DFT results

HSE06 predicts that oxygen vacancy (V_O) close to the interface between amorphous HfO2 and amorphous Al2O3 (a-HfO2 side, 1.9 Å from interface 1, site with 3 Hf nearest neighbors) (remark: one site in one model; shallow levels aren't counted; the defect moves or rebonds away from this site; a lower structure may be missing) has a thermodynamically stable charge state with E_F at the valence band maximum of amorphous HfO2 of 2 e and a charge state of lowest formation energy at the conduction band minimum of amorphous HfO2 of -2 e.
HISS gives near-interface Mg_Hf in an a-HfO2/a-SiO2 stack (a-SiO2 side, 0.2 Å from interface 2, site with 7 O nearest neighbors) (remark: one site in one model; shallow levels aren't counted; includes a wider rearrangement of the stack) a thermodynamically stable charge state with E_F at the valence band maximum of amorphous HfO2 of 0.00 e and a charge state of lowest formation energy at the conduction band minimum of amorphous HfO2 of -2 e.